First-principles data

RbCO3 (space group C2/c); r²SCAN; energy separation between the two highest valence bands: 0.00 eV
CsTaMoO6 (space group Imma); r²SCAN; energy separation between the two highest valence bands: 0.00 eV
lanthanum zinc titanate (La2ZnTiO6) (space group P21/c); r²SCAN; energy separation between the two highest valence bands: 0.00 eV
Cu2MgI4 (space group P-42m); r2SCAN+rVV10; energy separation between the two highest valence bands: 0.00 eV
La2H4Po (space group R-3m); r²SCAN; energy separation between the two highest valence bands: 0.00 eV
Rb3Nb6SBr17 (space group C2/c); r2SCAN+rVV10; energy separation between the two highest valence bands: 0.02 eV
Cs4Cd2PbSn (space group Amm2); r²SCAN; energy separation between the two highest valence bands: 0.34 eV
Cs2RbSr2Cl7 (space group I4/mmm); r2SCAN+rVV10; energy separation between the two highest valence bands: 0.00 eV
Na2CeMgTe4 (space group P2/m); r2SCAN+rVV10; energy separation between the two highest valence bands: 0.02 eV
MgHfN2 (space group R-3m); r²SCAN; energy separation between the two highest valence bands: 0.00 eV
TlGaTe2 (space group I4/mcm); r2SCAN+rVV10; energy separation between the two highest valence bands: 0.46 eV
PbGaNbO5 (space group C2/c); r²SCAN; energy separation between the two highest valence bands: 0.89 eV
K2Li2SiO4 (space group P-1); r²SCAN; energy separation between the two highest valence bands: 0.04 eV
Tl2ScSbTe4 (space group P2/m); r2SCAN+rVV10; energy separation between the two highest valence bands: 1.10 eV
NaYSn2Cl8 (space group P2/m); r2SCAN+rVV10; energy separation between the two highest valence bands: 0.16 eV
BaZnBe2F8 (space group C2/m); r²SCAN; energy separation between the two highest valence bands: 0.26 eV